{"compound": "Hf-Os-Co compound Hf₅Os₄Co", "space_group": "P4/mmm, no. 123", "system": "+1.5% equibiaxial strain in (001)", "method": "AM05", "D(E) averaged from about 0.2 eV below to about 0.2 eV above EF [states/eV per atom]": 0.350}
{"compound": "Ni-Rh-Al compound NiRhAl₄", "space_group": "P3m1, no. 156", "method": "MS-B86bl", "remark": "doubtful", "D(E) averaged from about 0.2 eV below to about 0.2 eV above EF [states/eV per atom]": 0.426}
{"compound": "Co3Ti2Si", "space_group": "P-3m1", "method": "MS1", "D(E) averaged from about 0.2 eV below to about 0.2 eV above EF [states/eV per atom]": 0.240, "spin polarization near the Fermi level [%]": 99.88, "maximum local spin moment [μ_B]": 1.252}
{"compound": "Co5Ir", "space_group": "P4/mmm", "method": "WC", "D(E) averaged from about 0.2 eV below to about 0.2 eV above EF [states/eV per atom]": 1.361, "spin polarization near the Fermi level [%]": -42.17, "maximum local spin moment [μ_B]": 1.726}
{"compound": "Ce3Ni2B2N3", "space_group": "I4/mmm", "system": "+1% biaxial strain in the (001) plane, other dimensions held", "method": "r2SCAN meta-GGA", "D(E) averaged from about 0.2 eV below to about 0.2 eV above EF [states/eV per atom]": 1.020, "strain energy [meV per atom]": 3.468, "⟨σ∥⟩ (tension positive) [GPa]": 3.971}
{"compound": "La₃BiSe₂ (lanthanum bismuth selenide)", "space_group": "P3̄m1, no. 164", "system": "1.5 GPa", "method": "HSE06 hybrid DFT", "D(E) averaged from about 0.2 eV below to about 0.2 eV above EF [states/eV per atom]": 0.355}
{"compound": "Nb-W-Al compound NbW₆Al", "space_group": "P4/mmm, no. 123", "system": "+2.4% equibiaxial strain in (001)", "method": "DFT (PBEsol)", "D(E) averaged from about 0.2 eV below to about 0.2 eV above EF [states/eV per atom]": 0.796, "strain energy [meV per atom]": 19.52, "⟨σ∥⟩ (tension positive) [GPa]": 8.236}
{"compound": "Al₃Se₂ (aluminum selenide)", "space_group": "R3̄m, no. 166", "method": "DFT (PBEsol)", "D(E) averaged from about 0.2 eV below to about 0.2 eV above EF [states/eV per atom]": 0.307}
{"compound": "Ag₅Si (silver silicide)", "space_group": "Amm2, no. 38", "method": "r2SCAN meta-GGA", "D(E) averaged from about 0.2 eV below to about 0.2 eV above EF [states/eV per atom]": 0.294}
{"compound": "inverse perovskite La₃InN", "system": "+3% equibiaxial strain in (001)", "method": "DFT (PBEsol)", "D(E) averaged from about 0.2 eV below to about 0.2 eV above EF [states/eV per atom]": 0.536, "strain energy [meV per atom]": 21.06, "⟨σ∥⟩ (tension positive) [GPa]": 4.131}
{"compound": "CuTa₂Sb₃ (copper tantalum antimonide)", "space_group": "P4̄m2, no. 115", "method": "r2SCAN+SOC", "D(E) averaged from about 0.2 eV below to about 0.2 eV above EF [states/eV per atom]": 0.492}
{"compound": "GeSi₂", "space_group": "P6₂22, no. 180", "method": "r2SCAN meta-GGA", "D(E) averaged from about 0.2 eV below to about 0.2 eV above EF [states/eV per atom]": 0.350}